First-principles data

PBE predicts that Ag2NiSn in Fm-3m has a formation energy per atom of 0.2 eV per atom.